Simulation summary

r2SCAN+rVV10 run on GaN(0001), with three Cl for every four top Ga atoms, reaction Ga(tfac)* + Cl* + Htfac(g) → Ga(tfac)2* + HCl(g) (tfac = trifluoroacetylacetonate) at a top Ga atom (originally bonded to 3 N and 2 Cl), 1.05 nm² cell (remark: not checked against measurements; a state may be metastable; crowded by its periodic images; the polar slab has an unscreened field) finished: ΔE of ligand uptake = 2.75 eV
rev-vdW-DF2//r2SCAN+rVV10 run on (101̄0) facet of LaCl₃, reaction La* + dmpe(g) → La(dmpe)* (dmpe = 1,2-bis(dimethylphosphino)ethane) at a top La atom (originally bonded to 8 Cl), lateral cell area of 1.96 nm² (remark: not checked against measurements) finished: ΔE of ligand uptake = -1.96 eV
RPBE//r2SCAN+rVV10 run on (111) facet of CaF₂, reaction Ca* + F* + H2(g) → CaH* + HF(g) at a top Ca atom (originally bonded to 7 F), lateral cell area of 1.52 nm² (remark: not checked against measurements) finished: ΔE of ligand uptake = 2.31 eV
HSE06-D3(BJ)//r2SCAN+rVV10 run on (111) facet of SrF₂, reaction Sr* + TMEDA(g) → Sr(TMEDA)* (TMEDA = tetramethylethylenediamine) at a top Sr atom (originally bonded to 7 F), lateral cell area of 1.29 nm² (remark: not checked against measurements) finished: ΔE of ligand uptake = -1.10 eV
HSE06-D3(BJ)//r2SCAN+rVV10 run on fluorinated Y₂O₃(111) surface of the bixbyite phase at a F coverage of 3.1 nm⁻², reaction YI* + F* + HI(g) → YI2* + HF(g) at a top Y atom (originally bonded to 3 O and 3 F), lateral cell area of 1.94 nm² (remark: not checked against measurements; a state may be metastable) finished: ΔE of ligand uptake = -0.07 eV
HSE06-D3(BJ)//r2SCAN+rVV10 run on HfF₄(100) carrying one additional HfF₄ formula unit, reaction HfBr3* + F* + SiBr4(g) → HfBr4* + SiFBr3(g) at the added Hf atom (originally bonded to 6 F), lateral cell area of 1.52 nm² (remark: not checked against measurements; a state may be metastable) finished: ΔE of ligand uptake = -0.09 eV
HSE06-D3(BJ)//r2SCAN+rVV10 run on bare β-Ga2O3(010), reaction Ga(SCH3)2* + CH3SH(g) → Ga(SCH3)3* + H* (on O) at a top Ga atom (originally bonded to 3 O), 1.37 nm² cell (remark: not checked against measurements; a state may be metastable; the surface is metastable, as it has a lower form) finished: ΔE of ligand uptake = -1.44 eV
RPBE//r2SCAN+rVV10 run on (101̄4) facet of MnCl₂, reaction Mn* + PEt3(g) → Mn(PEt3)* at a top Mn atom (originally bonded to 5 Cl), lateral cell area of 1.58 nm² (remark: not checked against measurements) finished: ΔE of ligand uptake = -0.41 eV
RPBE//r2SCAN+rVV10 run on fluorinated (110)-oriented rutile SnO₂ with a surface fluorine concentration of 9.3 atoms nm⁻², reaction Sn(C2H5)3* + F* + C2H6(g) → Sn(C2H5)4* + HF(g) at a top Sn atom (originally bonded to 5 O and 1 F), lateral cell area of 1.29 nm² (remark: not checked against measurements; a state may be metastable; sensitive to the slab's thickness) finished: ΔE of ligand uptake = 2.11 eV
ωB97M-V//r2SCAN+rVV10 run on non-crystalline ZrF₄, reaction ZrI2* + F* + SiI4(g) → ZrI3* + SiFI3(g) at a top Zr atom (originally bonded to 6 F), lateral cell area of 1.39 nm² (remark: not checked against measurements; one site of one small amorphous model) finished: ΔE of ligand uptake = 0.23 eV
ωB97M-V//r2SCAN+rVV10 run on α-AlF3(01-12) at its fivefold site, reaction Al* + DME(g) → Al(DME)* (DME = 1,2-dimethoxyethane) at a top Al atom (originally bonded to 5 F), 1.92 nm² cell (remark: not checked against measurements) finished: ΔE of ligand uptake = -2.75 eV
RPBE//r2SCAN+rVV10 run on W(110) carrying one adatom, reaction W* + CO(g) → W(CO)* at the added W atom (originally bonded to 4 W), lateral cell area of 1.77 nm² (remark: not checked against measurements; a state may be metastable) finished: ΔE of ligand uptake = -1.57 eV
HSE06-D3(BJ)//r2SCAN+rVV10 run on 5-coordinated surface site of FeF₃ (011̄2), reaction FeCl2* + F* + SiCl4(g) → FeCl3* + SiFCl3(g) at a top Fe atom (originally bonded to 5 F), lateral cell area of 1.33 nm² (remark: not checked against measurements; a state may be metastable) finished: ΔE of ligand uptake = 0.27 eV
RPBE//r2SCAN+rVV10 run on FeCl2(10-14), reaction Fe(NH3)* + NH3(g) → Fe(NH3)2* at a top Fe atom (originally bonded to 5 Cl), 1.50 nm² cell (remark: not checked against measurements; its electronic state is in doubt) finished: ΔE of ligand uptake = -0.30 eV
rev-vdW-DF2//r2SCAN+rVV10 run on sixfold-coordinated site on GaF₃(011̄2), reaction Ga* + TMEDA(g) → Ga(TMEDA)* (TMEDA = tetramethylethylenediamine) at a top Ga atom (originally bonded to 6 F), lateral cell area of 2.01 nm² (remark: not checked against measurements) finished: ΔE of ligand uptake = -2.79 eV
rev-vdW-DF2//r2SCAN+rVV10 run on (111) facet of CdF₂, reaction Cd* + F* + H2(g) → CdH* + HF(g) at a top Cd atom (originally bonded to 7 F), lateral cell area of 1.50 nm² (remark: not checked against measurements; a state may be metastable) finished: ΔE of ligand uptake = 1.24 eV